Calculated properties

At the r²SCAN level, ordered KMnAs<sub>0.5</sub>P<sub>0.5</sub> (P4mm) shows a formation energy of -0.7 eV/atom.

At the r²SCAN+rVV10 level, SnNbCl<sub>7</sub> (Cm) shows a density of 3.01 g/cm³, an energy above competing phases of 47 meV/atom and a cohesive energy of 3.57 eV/atom.